Computed values

With r2SCAN+D4, we obtain for GaTeSiAs (P3m1) a computed smallest direct gap of 0.659 eV.

With PBEsol, we obtain for a (10-10) slab of CoAuSn4 (about 8 Å thick ({211} on the underlying cubic axes), with Bi for the outermost Sn) a mean distance to the nearest neighbour of 2.619 Å, a height between the outermost atoms of 6.910 Å and a distance from a replaced site to the nearest atom of the rest of the film of 2.715 Å.

With SevenNet-0 (machine-learned potential), we obtain for a Cl atom occupying a Se lattice site (Cl_Se) in BaAg2SnS3Se (P1) (1 in 4) a substitution energy of -0.72 eV.

With r2SCAN+rVV10, we obtain for an Ag atom occupying a Ru lattice site (Ag_Ru) in BaLaRu2Ge2 (P4mm) (1 in 8) a substitution energy of 1.09 eV.

Calculations on an Au atom occupying a Ni lattice site (Au_Ni) in NiAgCu2Al6 (P3m1) (1 in 4) with PBEsol yield a density of states within about 0.4 eV of the Fermi level of 0.281 states/eV per atom.

With r²SCAN, we obtain for SrIrIn2Ga2 (Pmma) a lattice constant a of 8.338 Å, a lattice constant b of 4.256 Å, a lattice constant c of 7.328 Å, a density of 8.287 g/cm³, a mean distance to the nearest neighbour of 2.718 Å and a shortest distance between two atoms of 2.391 Å.

With r2SCAN+SOC, we obtain for Se substituting for Bi (site 2 of 2) in rhombohedral BaBiO3 (R-3) (1 in 6) (remark: doubtful: it includes the strain energy of another functional's geometry) a substitution energy of 0.74 eV.

With HSE12s, we obtain for a neutral vacant Ba site (Vac_Ba) (site 2 of 2) in BaO2 (Cmce) (24-atom cell) a computed widest gap near the Fermi level of 3.642 eV, a computed gap between filled and empty levels of 0.202 eV, a net spin moment of the cell of 2 μB and a largest spin moment on one atom of 0.347 μB.